Simulation summary

gaseous W(NH3)⁻, sextet, in loosely held pieces, anion of: amminetungsten by ωB97X-D3(BJ) => W-N internuclear distance 3.668 Å
Cu (Fm$\bar{3}$m), W_Cu-N_i pair, 108-atom host supercell by r²SCAN => pair separation r(W–N) for the most stable structure identified 1.86 Å
gaseous W(NH2)3⁻, triplet, anion of: triamidotungsten by ωB97X-D3(BJ) => center–ligand internuclear distance R(W–N) 1.986 Å, bond angle ∠(N–W–N) 120 °
protolytic ligand substitution of WCl5(g) with (CH3)2NNH2(g) that produces W(CH3N(CH3)NH)Cl4(g) and releases HCl(g) by ωB97X-D3(BJ) => distance between the newly bonded W and N atoms in the first product 1.88 Å, Mayer bond order (MBO) of the newly formed W–N bond in the first product 1.70, Hirshfeld charge of W in the first product 0.51 e, r(H–Cl) for the bond formed in the second product 1.28 Å, Mayer bond index for the H-Cl bond formed in the second product 0.99
gaseous W(NtBu)2H2 by PBE0-D3(BJ) => W-N internuclear separation (center-ligand) 1.736 Å, W-H internuclear separation (center-ligand) 1.733 Å, IAO atomic charge at the W center 1.22 e, Bader charge of the central W atom 2.22 e
gaseous W(NH2)3, name: triamidotungsten by ωB97X-D3(BJ) => center–ligand internuclear distance R(W–N) 1.970 Å, bond angle ∠(N–W–N) 120 °
gaseous W(NH2)2⁻, quartet, anion of: diamidotungsten by ωB97X-D3(BJ) => center–ligand internuclear distance R(W–N) 2.018 Å, bond angle ∠(N–W–N) 178 °